Computed values

With PBEsol ΔSCF on r2SCAN geometries, we obtain for Na on Mg's site next to Ti on Mg's site in MgO (Fm-3m) (charge +1, atom: Na with 6 O at 2.18 to 2.24 Å, part of the defect) (remark: such values missed their lab check, which had only other elements) a Na 1s core-level binding energy shift relative to substitutional Na on the Mg site in charge state -1 of 0.92 eV.